DFT results

germanium(II) sulfide (space group P6₃/mmc) / DFT (LDA) / average DOS within approximately ±0.2 eV of the Fermi level 0.141 states/eV per atom
ScAlN2 (space group P3m1), at 9 GPa / PET-OMat-S (machine-learned potential) / mean atomic volume 11.9 A^3/atom
SnSi11 (space group P3m1) / SevenNet-l3i5 (machine-learned potential) / ΔHf 0.09 eV per atom
Tl₂Cd₂CuO₆ (space group I4/mmm) / DFT-PBE / ΔHf -0.57 eV per atom